Within rev-vdW-DF2//r2SCAN+rVV10, the reaction Al* + 3 F* + NMe3(g) → Al vacancy + AlF3(NMe3)(g) at a top Al atom (originally bonded to 6 F) on 6-coordinate surface site on α-AlF₃(01-12) (1.92 nm² surface cell) (remark: not checked against measurements) is found to have an overall reaction energy per atom removed of 2.91 eV. The reaction Zr* + 4 F* + 2 NH3(g) → Zr vacancy + ZrF4(NH3)2(g) at a top Zr atom (originally bonded to 6 F; already out on the surface, 6.4 Å from its lattice site) on fluorinated monoclinic ZrO2(-111), with 18.0 F per nm² (in a rebuilt form of the surface, 1.33 nm² cell) was studied in ωB97M-V//r2SCAN+rVV10 (remark: not checked against measurements; the last uptake includes an O atom's return to its site; the surface has many rebuilt forms, and lower ones may exist; the surface is metastable, as it has a lower form), where its overall reaction energy per atom removed equals 0.63 eV.